Computed values

| formula | symmetry | method | remark | result | experimental value |
|---|---|---|---|---|---|
| cubic Nb3Pt(100)/anticotunnite cesium sulfide (100) junction | - | r2SCAN+rVV10 | this method failed a lab check: work of separation | ideal work of separation (W_sep) 0.944 J/m^2 | - |
| tetragonal tin(110)/A15 Nb3Te(110) junction, fit 2 | - | r2SCAN+rVV10 | - | ideal work of separation (W_sep) 3.61 J/m^2; shortest film–substrate distance 2.81 angstrom; work function of Sn minus that of Nb3Te 0.798 eV | - |
| PtSTe/germanium selenide vdW heterojunction | - | HSE06 with r2SCAN's spin-orbit shift | - | computed bandgap of GeSe 1.82 eV; computed bandgap of PtSTe 1.23 eV | - |
| Fm-3m Ca(110) on Pbcn AlTaO4(010) | - | r2SCAN+rVV10 | this method failed a lab check: work of separation | ideal work of separation (W_sep) 1.25 J/m^2 | - |
| Sc6Fe2Pb | Immm, no. 71 | DFT (r2SCAN) | - | net magnetic moment μ 0.16 Bohr magnetons per atom | - |
| orthorhombic dicalcium silicate (010)/monoclinic niobium pentoxide (100) junction | - | r2SCAN+rVV10 | - | ideal work of separation (W_sep) 1.54 J/m^2; shortest film–substrate distance 2.02 angstrom; interfacial dipole energy -1.80 eV | - |
| CuAu-I-type platinum manganese (110)/face-centered cubic gold(110) junction, fit 3 | - | r2SCAN+rVV10 | - | ideal work of separation (W_sep) 2.96 J/m^2; shortest film–substrate distance 2.61 angstrom; work function of MnPt minus that of Au -0.599 eV | - |
| hexagonal chromium aluminum carbide (0001)/rhombohedral nickel titanate (0001) Schottky contact | - | r2SCAN+rVV10 with HSE06 band edges | this method failed a lab check: a barrier's change between two metals on one substrate | electron Schottky barrier 0.652 eV; hole Schottky barrier 3.51 eV | - |
| film of cubic thallium bromide (110) on cubic barium stannate (100), fit 3 | - | r2SCAN+rVV10 with HSE06 band edges | - | valence-band edge of TlBr above that of BaSnO3 1.19 eV; conduction-band edge of TlBr above that of BaSnO3 0.460 eV | - |
| hexagonal tungsten diselenide (0001)/cubic gallium arsenide (110) junction | - | r2SCAN+rVV10 | - | ideal work of separation (W_sep) 0.263 J/m^2; shortest film–substrate distance 3.53 angstrom; interfacial dipole energy -0.0140 eV | - |
| orthorhombic iron disilicide (110)/monoclinic barium orthotitanate (001) junction | - | r2SCAN+rVV10 | - | ideal work of separation (W_sep) 1.35 J/m^2; shortest film–substrate distance 1.76 angstrom; interfacial dipole energy 3.17 eV | - |
| rhombohedral La2GeI2(0001)/hexagonal molybdenum ditelluride (0001) junction | - | r2SCAN+rVV10 | - | ideal work of separation (W_sep) 0.211 J/m^2; shortest film–substrate distance 3.86 angstrom; interfacial dipole energy 0.0122 eV | - |
| cubic ruthenium aluminide (100)/tetragonal Cu2ZnSiTe4(001) junction | - | r2SCAN+rVV10 | - | shortest film–substrate distance 2.43 angstrom; interfacial dipole energy 0.245 eV | - |
| tetragonal NaMgAs(101)/rhombohedral perovskite cesium germanium iodide (11-20) junction, fit 2 | - | r2SCAN+rVV10 | - | ideal work of separation (W_sep) 0.188 J/m^2; shortest film–substrate distance 2.90 angstrom; interfacial dipole energy -0.327 eV | - |
| tetragonal Si3Ge(112) [diamond structure (110)]/pyrochlore-type lanthanum zirconate (110) junction | - | r2SCAN+rVV10 | - | ideal work of separation (W_sep) 1.19 J/m^2; shortest film–substrate distance 1.70 angstrom; interfacial dipole energy 2.02 eV | - |
| film of pyrochlore gadolinium titanate (110) on tetragonal copper gallium sulfide (110) | - | r2SCAN+rVV10 with HSE06 band edges | 4f levels left out | valence-band edge of Gd2Ti2O7 above that of CuGaS2 -2.39 eV; conduction-band edge of Gd2Ti2O7 above that of CuGaS2 -0.0835 eV | - |
| cubic cadmium telluride (110)/rhombohedral aluminum fluoride (01-12) junction | - | r2SCAN+rVV10 | - | ideal work of separation (W_sep) 0.395 J/m^2; shortest film–substrate distance 2.29 angstrom; interfacial dipole energy -1.21 eV | - |
| film of cubic cadmium telluride (110) on tetragonal copper aluminum diselenide (110) | - | r2SCAN+rVV10 with HSE06 band edges | - | valence-band edge of CdTe above that of CuAlSe2 0.0106 eV; conduction-band edge of CdTe above that of CuAlSe2 -1.01 eV | - |
| cubic tantalum carbide (100)/cubic potassium hexachlorostannate (100) junction | - | r2SCAN+rVV10 | this method failed a lab check: work of separation | ideal work of separation (W_sep) 0.290 J/m^2 | - |
| P6/mmm YB2(10-11) on I4/mcm Mo5Ge3(100) | - | r2SCAN+rVV10 | - | ideal work of separation (W_sep) 2.41 J/m^2; shortest film–substrate distance 2.14 angstrom; work function of YB2 minus that of Mo5Ge3 -0.833 eV | - |
| film of rhombohedral thallium bismuth telluride (0001) on cubic gallium arsenide (111)A, fit 2 | - | r2SCAN+rVV10 with HSE06 band edges | - | valence-band edge of TlBiTe2 above that of GaAs 0.0660 eV; conduction-band edge of TlBiTe2 above that of GaAs -1.04 eV | - |
| rhombohedral RbLaSe2(10-14)/cubic gallium arsenide (110) junction | - | r2SCAN+rVV10 | - | ideal work of separation (W_sep) 0.354 J/m^2; shortest film–substrate distance 2.52 angstrom; interfacial dipole energy -1.14 eV | - |
| Im-3m K(110) on Pnma Ni3B(011) | - | r2SCAN+rVV10 | - | ideal work of separation (W_sep) 1.47 J/m^2; shortest film–substrate distance 3.03 angstrom; work function of K minus that of Ni3B -2.51 eV | - |
| Pm-3m Cu3Au(100) on I41/amd Mg2NF(001) | - | r2SCAN+rVV10 | this method failed a lab check: work of separation | ideal work of separation (W_sep) 1.36 J/m^2 | - |
| sodium–gallium phosphide (110) interface | - | r2SCAN with HSE06 band edges | this method failed a lab check: a barrier's change between two contacts on one III–V crystal; this method failed a lab check: a barrier's change between two nitrides or other such compounds on Si or Ge | electron Schottky barrier 1.03 eV; hole Schottky barrier 1.21 eV | Na on GaP: Schottky barrier for holes = 1.1 eV ((110) face, laterally homogeneous, image-force corrected, I/V) |
| film of tetragonal AlInAs2(100) [zincblende (110)] on hexagonal molybdenum ditelluride (0001), fit 2 | - | r2SCAN+rVV10 with HSE06 band edges | - | valence-band edge of AlInAs2 above that of MoTe2 -0.203 eV; conduction-band edge of AlInAs2 above that of MoTe2 -0.0138 eV | - |
| film of nickel monoaluminide (110) on baddeleyite-structured zirconia(001) | - | r2SCAN+rVV10 with HSE06 band edges | - | electron Schottky barrier 1.13 eV | - |
| film of hexagonal molybdenum ditelluride (0001) on orthorhombic strontium carbonate (001) | - | r2SCAN+rVV10 with HSE06 band edges | - | valence-band edge of MoTe2 above that of SrCO3 1.26 eV; conduction-band edge of MoTe2 above that of SrCO3 -3.93 eV | - |
| Fd-3m Ge(100) on I4/mmm Ba2SnO4(001) | - | r2SCAN+rVV10 with HSE06 band edges | - | valence-band edge of Ge above that of Ba2SnO4 3.93 eV; conduction-band edge of Ge above that of Ba2SnO4 0.184 eV | - |
| Imma Zn2SnO4(100) [spinel (110)] on Pm-3m K3AuO(110) | - | r2SCAN+rVV10 | - | ideal work of separation (W_sep) 1.54 J/m^2; shortest film–substrate distance 1.82 angstrom; interfacial dipole energy 3.07 eV | - |
| InGaAs (12.5% In)/gallium arsenide heterojunction on a (001) In0.125Ga0.875As substrate | - | HSE06 + spin-orbit coupling | - | conduction-band edge of GaAs above that of In0.125Ga0.875As 0.137 eV; valence-band edge of In0.125Ga0.875As above that of GaAs -0.0162 eV; computed bandgap of In0.125Ga0.875As 1.05 eV; computed bandgap of GaAs 1.17 eV | - |
| cubic scandium nitride (100)/hexagonal boron nitride (0001) junction | - | r2SCAN+rVV10 | - | ideal work of separation (W_sep) 0.423 J/m^2; shortest film–substrate distance 3.29 angstrom; interfacial dipole energy 0.384 eV | - |